DFT results

LaCoAsN (P4/nmm, #129) by r2SCAN => absorption cross section per unit volume of a small sphere in water from 400 to 700 nm 9.6 μm²/μm³, absorption cross section per unit volume of a small sphere in water from 700 to 1350 nm 7.5 μm²/μm³